First-principles data

GGA-PBE gives MgMnN2 (Fd-3m) a largest atomic magnetic moment of 2.38 μB, a magnetization of 0.00 T and a ferromagnetic stabilization energy relative to the lowest competing magnetic order of -55 meV per magnetic atom. r2SCAN0 predicts that BF6K3 (Fm-3m) has a formation enthalpy of -2.87 eV atom⁻¹. r2SCAN+rVV10 predicts that β-Cr2O7P2 has a magnetization M of 0.00 μB/atom. r2SCAN+rVV10 predicts that As3NaZn4 (R-3m) has a theoretical density of 5.33 g/cm³, a formation energy ΔE_cp relative to the most competing phases of -16 meV per atom and a cohesion energy of 2.47 eV atom⁻¹. GGA-PBE gives BaCuSb2 (I4/mmm) a formation enthalpy of -0.53 eV atom⁻¹. HSE06 hybrid DFT gives CuGaSe2 (P-4m2) a theoretical band gap of 0.95 eV. When CuGaSe2 (I-42d) is measured, the band gap is 1.63 eV. GGA-PBEsol gives Ti5CuP3 (Amm2) a formation enthalpy of -1.08 eV atom⁻¹. r2SCAN meta-GGA gives BaCu2GeSe4 (P2/c) a theoretical density of 5.07 g/cm³, a formation energy ΔE_cp relative to the most competing phases of 130 meV per atom and a cohesion energy of 3.70 eV atom⁻¹. In the lab, BaCu2GeSe4 (trigonal, P31) shows a density of 5.462 g/cm³ (single crystal, from X-ray cell). r2SCAN meta-GGA predicts that In2MgNa2S5 (R3m) has a formation enthalpy of -1.19 eV atom⁻¹. GGA-PBE gives B2Mo2Re (P4/mbm) a formation enthalpy of -0.33 eV atom⁻¹. r2SCAN+U predicts that Fe5MnO8 (C2/m) has a magnetization M of 0.64 μB/atom. As measured, Mn0.5Fe2.5O4 (alloy, spinel, Fd-3m) has a saturation moment per atom of 0.643 μB. r2SCAN meta-GGA predicts that H11Mg2Rh4 (I4/mmm) has a q_Bader(H) of -0.15 e. r2SCAN+rVV10 predicts that Cs3Sn3Bi (R3c) has a theoretical density of 4.83 g/cm³, a formation energy ΔE_cp relative to the most competing phases of 32 meV per atom and a cohesion energy of 2.59 eV atom⁻¹. r2SCAN+U gives MnO4V (Imma) a theoretical density of 4.46 g/cm³ and a formation energy ΔE_cp relative to the most competing phases of 5 meV per atom. r2SCAN meta-GGA gives InPt2Y2 (P4/mbm) a formation enthalpy of -1.19 eV atom⁻¹. r2SCAN+U fit to orders, Monte Carlo gives NiO (P63/mmc) (transition: Néel) a Néel temperature from energy mapping of 339 K. In the lab, NiO (NaCl type, Fm-3m) shows a Néel temperature of 525 K.